Simulation summary

Formula; Space group; Theory; Remark; Heat of formation [eV per atom]
AlGeP; P3m1; r2SCAN meta-GGA; -; -0.44
SnCuS2; Pmna; DFT-LDA; doubtful: it includes the strain energy of another functional's geometry; -0.17